monoclinic C16H11BrO [#7] by r2SCAN+rVV10 -> n-type DOS effective mass 2.7 m0, effective density of states for electrons at T = 300 K 1.1e+20 cm^-3, ΔE to next CB 0.00 eV, hole effective mass m_p* 2.8 m0, hole DOS effective mass 3.9 m0, effective DOS N_v (T = 300 K) 1.9e+20 cm^-3
orthorhombic Ba2Ge2Bi [#65] by r2SCAN+rVV10 -> ε_1 at 633 nm 3.8, ε″(633 nm) 13
Rb8CmO6 [P-1] by r2SCAN+rVV10 -> conduction-band effective mass at 19° from [101] 6.8 m0, conduction-band effective mass at 18° from [01−1] 15 m0, conduction-band effective mass at 15° from [1−1−1] 18 m0
tetragonal PtRh3Y2Si4 [#115] by r²SCAN -> ε_1 at 633 nm -4.0, ε″(633 nm) 14
tetragonal In2Y5As [#140] by r²SCAN -> ρλ along the worst axis 41.7 ×10⁻¹⁶ Ω m²
tetragonal AuPd5As [#123] by r²SCAN -> R(450 nm) 52 %, R(550 nm) 55 %, R(633 nm) 58 %, R(650 nm) 58 %
cubic VSnCs2Cl6 [#225] by r2SCAN+U+rVV10 -> V-projected spin moment magnitude from a calculation with spin-orbit coupling 2.50 μ_B
rhombohedral ErLiS2 [#166] by r2SCAN shifted to the HSE06 gap -> long-wavelength refractive index 2.31, ion-clamped dielectric constant 5.33, index of refraction at 589 nm 2.41, birefringence Δn at long wavelengths 0.092, Δn at 589 nm 0.113, reciprocal dispersive power 17
BiSb [R-3m] by r2SCAN+rVV10 -> plasma energy 1.68 eV, r.m.s. Fermi speed 7.66 ×10⁵ m/s, figure of merit ρ_0λ 137 ×10⁻¹⁶ Ω m², plasma frequency along the direction where it is lowest 1.60 eV, max. plasma freq. 1.84 eV, ρλ product along the best axis 112 ×10⁻¹⁶ Ω m²
orthorhombic AuLa2Te [#63] by r2SCAN+rVV10 -> spectral width of the hyperbolic regime 0.00 eV, mean ε2 over 800–2500 nm (interband only, no Drude term) 28
Na3PO4 [Pmn21] by r²SCAN -> theoretical band-gap energy 4.62 eV
orthorhombic AlMnRbTe3 [#63] by r2SCAN+rVV10 -> mean net atomic charge of Rb from Bader analysis 0.80 e, mean net atomic charge of Mn from Bader analysis 1.04 e, mean net atomic charge of Al from Bader analysis 2.00 e, mean net atomic charge of Te from Bader analysis -1.28 e
KMoF6 [Immm] by r2SCAN+U -> magnitude of the Mo quadrupole coupling constant 9.31 MHz, max. NQR freq. (Mo) 2.79 MHz
orthorhombic SnPd2Y2 [#65] by r²SCAN -> Pd–Pd nearest-neighbor distance 2.74 Å, NN Pd–Sn separation 2.77 Å, NN Y–Pd separation 2.92 Å
ZnIn2Se2S2 [C2] by r2SCAN+rVV10 -> elastic stiffness constant C44 29.1 GPa, elastic stiffness constant C55 10.2 GPa, elastic stiffness constant C66 27.9 GPa, elastic stiffness constant C15 -0.3 GPa, elastic stiffness constant C25 0.0 GPa, elastic stiffness constant C35 1.2 GPa
orthorhombic Cu3Sr2 [#63] by r²SCAN -> Cu–Cu nearest-neighbor distance 2.44 Å, NN Sr–Cu separation 3.13 Å